compound  symmetry  method  average volume per atom [Å³/atom]
B3N2P  No. 187  rev-vdW-DF2  11.4